First-principles data

- Sn₃Ge₃C₂ (space group R3m): PET-MAD-S 1.6 (machine-learned potential) energy of formation 0.5 eV per atom
- Sn₄Si₇C (space group Pm): PET-OMAD-S (machine-learned potential) bulk modulus 72 GPa